Computed values

| compound | system | functional | remark | result |
|---|---|---|---|---|
| reaction [Ga(H2O)6]³⁺ + C2H2O2S²⁻ ⇌ [Ga(C2H2O2S)(H2O)4]⁺ + 2 H2O in aqueous solution | ligand, in any protonation state: thioglycolate | ωB97M-V/C-PCM//B3LYP-D4 with no outer waters | the same calculation in ωB97M-V/SMD missed its lab check | log10 of the association constant at 25 °C 45.3 |
| the aqueous equilibrium [Pd(NH3)(H2O)3]²⁺ + NH3 ⇌ [Pd(NH3)2(H2O)2]²⁺ + H2O | - | ωB97M-V/SMD//B3LYP-D4 with 12 explicit outer waters | this method missed its lab check; the method's mean absolute error on like measurements is 1.8 log units | log10 of the association constant at 25 °C 10.1; standard Gibbs free energy of reaction at 25 °C -57.4 kJ/mol |